Calculated properties

C6Si5Zr in R3, keeping the TiSi5C6 lattice
functional: DFT (r2SCAN)
static εr: 13.9

Br2Cl4Rb2Se in I4/mmm
functional: r2SCAN+D4
average high-frequency dielectric constant: 3.590
isotropically averaged refractive index n(λ → ∞): 1.895
birefringence (ne − no): 0.128